Computed values

Compound; Space group; Functional; Remark; Magnetic moment per atom [μB per atom]; experiment
orthorhombic ordered CdTe0.25Se0.75; Pmm2, orthorhombic; r²SCAN+rVV10; -; 0.00; -
ZrNbAl6; P4/mmm; r²SCAN; -; 0.00; -
monoclinic Na2SeO3; P21/c, monoclinic; r²SCAN+rVV10; -; 0.00; -
zinc-blende GaBi; -; r²SCAN+rVV10; -; 0.00; -
Heusler Co2FeGe; -; r²SCAN; -; 1.50; saturation moment per atom = 1.39 μB (at 4.2 or 5 K)
trigonal Sc2Hf3N4; P-3m1, trigonal; r²SCAN; -; 0.00; -
tetragonal Ta4GaSi; I422, tetragonal; r²SCAN; -; 0.00; -
tetragonal ordered Sn0.25Ge0.75; P-4m2, tetragonal; r²SCAN; -; 0.00; -
AlB2-type MnB2; P6/mmm, hexagonal; r²SCAN; -; 0.00; saturation moment per atom = 0.0633 μB (AlB2 type)
orthorhombic ordered In0.5Al0.5N; Pna21, orthorhombic; r²SCAN; -; 0.00; -
La8Ir5Ag; I-4; r²SCAN; -; 0.00; -
FeB2; Pnma; r²SCAN; -; 0.00; -
hexagonal Y4GaN3; P63/mmc, hexagonal; r²SCAN; -; 0.00; -
orthorhombic Ti6Zn5In; Immm, orthorhombic; r²SCAN; the magnetic order is undecided; 0.49; -
rhombohedral Fe3Rh2Ga3; R3m, rhombohedral; r²SCAN; the magnetic order is undecided; 0.00; -
orthorhombic CaMg5Zn2; Immm, orthorhombic; r²SCAN; -; 0.00; -